[HSE06 + Boltzmann transport with a constant mean free path] Pt2Ga in Pmma, no. 51, r2SCAN-relaxed structure, b < c < a (remark: the same calculation in r2SCAN missed its lab check): Hall carrier density at 295 K from the absolute value of the average Hall coefficient = 0.698 ×10²² cm⁻³, ratio of Hall mobility to mean free path (in nm) at 295 K = 1.57 cm² V⁻¹ s⁻¹
[HSE06 + Boltzmann transport with a constant mean free path] CsCl-type YTl in Pm-3m, r2SCAN structure (remark: the same calculation in r2SCAN missed its lab check): Hall carrier density at 295 K from the absolute value of the average Hall coefficient = 3.11 ×10²² cm⁻³, ratio of Hall mobility to mean free path (in nm) at 295 K = 1.12 cm² V⁻¹ s⁻¹